DFT results

homogeneous gas reaction in which HfF4 and BBr3 swap ligands to yield HfBrF3 and BBr2F | PBE0-D3(BJ)//ωB97X-D3(BJ) (remark: not checked against measurements; part of the path wasn't followed, so the barrier may be higher) | relative enthalpy ΔH of the singlet TS at 298 K (separated reactants as zero): -4.9 kJ mol⁻¹
gas-phase protonolysis of the hfac ligand of Ir(hfac)(CO)2 by N2H4, forming Ir(NH2NH)(CO)2 and Hhfac, Hhfac: hexafluoroacetylacetone (enol), hfac: hexafluoroacetylacetonate | ωB97M-V//ωB97X-D3(BJ) (remark: this method missed its lab check on activation energies) | H(TS) − ΣH(isolated starting reactants) at 298 K for step 2 of 2 on the singlet path: 25.4 kJ mol⁻¹
the gas-phase protolysis Ti(CH3)2Cp2 + HI → Ti(CH3)Cp2I + CH4 | PW6B95-D3(BJ)//ωB97X-D3(BJ) (remark: the same calculation in ωB97M-V missed its lab check on activation energies) | H(TS) − ΣH(isolated starting reactants) at 298 K for step 2 of 2 on the singlet path: -62.8 kJ mol⁻¹
gas-phase ligand exchange Ni(CH2CHCH2)Cp + SiH2I2 → NiCpI + SiH2ICH2CHCH2 | PBE0-D3(BJ)//ωB97X-D3(BJ) (remark: not checked against measurements; part of the path wasn't followed, so the barrier may be higher) | H(TS) − ΣH(isolated starting reactants) at 298 K for step 1 of 2 on the singlet path: 76.1 kJ mol⁻¹
homogeneous gas reaction in which NbI5 and BCl3 swap ligands to yield NbClI4 and BCl2I | ωB97M-V//ωB97X-D3(BJ) (remark: not checked against measurements) | H(TS) − ΣH(isolated starting reactants) at 298 K for step 1 of 2 on the singlet path: 6.3 kJ mol⁻¹
the gas-phase ligand exchange NbI5 + TiCl4 → NbClI4 + TiCl3I | ωB97M-V//ωB97X-D3(BJ) (remark: not checked against measurements) | H(TS) − ΣH(isolated starting reactants) at 298 K for step 1 of 2 on the singlet path: -16.6 kJ mol⁻¹
the gas-phase ligand exchange RuOF4 + SiH2Cl2 → RuOClF3 + SiH2ClF | ωB97M-V//ωB97X-D3(BJ) (remark: not checked against measurements; DFT didn't confirm the whole path; a lower saddle may exist) | H(TS) − ΣH(isolated starting reactants) at 298 K for step 2 of 2 on the singlet path: 22.4 kJ mol⁻¹
gas-phase reaction Ru(C2H5)Cp(CO)2 + Si(OH)(OSiH3)3 → Ru(C2H5)(OH)(CO)2 + Si(OSiH3)3(cyclo[CHCHCHCHCH]), second reactant: a molecular model of a lone silanol; surface modeled: silica | r²SCAN-D4//ωB97X-D3(BJ) (remark: not checked against measurements; another of the model's groups binds in the highest saddle, which may lie too low) | H(TS) − ΣH(isolated starting reactants) at 298 K for step 2 of 2 on the singlet path: 161.8 kJ mol⁻¹
gas-phase ligand exchange NbCp(CO)4 + Al(CH3)3 → Nb(CH3)(CO)4 + Al(CH3)2Cp | PW6B95-D3(BJ)//ωB97X-D3(BJ) (remark: not checked against measurements; the saddle lies below the separated products; part of the path wasn't followed, so the barrier may be higher) | relative enthalpy ΔH of the singlet TS at 298 K (separated reactants as zero): 146.6 kJ mol⁻¹
the gas-phase ligand exchange RuOF4 + AlI3 → RuOF3I + AlFI2 | PBE0-D3(BJ)//ωB97X-D3(BJ) (remark: not checked against measurements) | H(TS) − ΣH(isolated starting reactants) at 298 K for step 2 of 2 on the singlet path: -109.5 kJ mol⁻¹
gas-phase oxidative addition Ir(EtCp)(CO) + SiH2Cl2 → IrH(SiHCl2)(EtCp)(CO) | PW6B95-D3(BJ)//ωB97X-D3(BJ) (remark: the same calculation in ωB97M-V missed its lab check on activation energies; part of the path wasn't followed, so the barrier may be higher; a lower saddle may exist; strong spin-orbit coupling is left out) | transition-state enthalpy at 298 K relative to the separated reactants, triplet path: -11.8 kJ mol⁻¹
gas-phase protolysis Ru(CH3)Cp(CO)2 + HBr → RuCpBr(CO)2 + CH4 | PW6B95-D3(BJ)//ωB97X-D3(BJ) (remark: the same calculation in ωB97M-V missed its lab check on activation energies) | H(TS) − ΣH(isolated starting reactants) at 298 K for step 1 of 2 on the singlet path: 68.3 kJ mol⁻¹
gas-phase oxidative addition Rh(MeCp) + CH4 → RhH(MeCp)(CH3) | PBE0-D3(BJ)//ωB97X-D3(BJ) (remark: the same calculation in ωB97M-V missed its lab check on activation energies; DFT didn't confirm the whole path) | enthalpy of the transition state at 298 K relative to the separated reactants for step 2 of 2 on the triplet pathway: 11.2 kJ mol⁻¹
the gas-phase ligand exchange SiH2I2 + TiCl4 → SiHClI2 + TiHCl3 | PW6B95-D3(BJ)//ωB97X-D3(BJ) (remark: not checked against measurements; part of the path wasn't followed, so the barrier may be higher) | relative enthalpy ΔH of the singlet TS at 298 K (separated reactants as zero): 95.4 kJ mol⁻¹
homogeneous gas reaction in which IrCl3 and SiH2Cl2 swap ligands to yield IrHCl2 and SiHCl3 | PW6B95-D3(BJ)//ωB97X-D3(BJ) (remark: not checked against measurements; strong spin-orbit coupling is left out) | enthalpy of the transition state at 298 K relative to the separated reactants for step 2 of 2 on the triplet pathway: -75.8 kJ mol⁻¹
gas-phase ligand exchange Ta((CH3)3CN)(N(CH3)2)3 + BCl3 → Ta((CH3)3CN)(N(CH3)2)2Cl + BCl2N(CH3)2 | PBE0-D3(BJ)//ωB97X-D3(BJ) (remark: not checked against measurements) | H(TS) − ΣH(isolated starting reactants) at 298 K for step 2 of 2 on the singlet path: -137.6 kJ mol⁻¹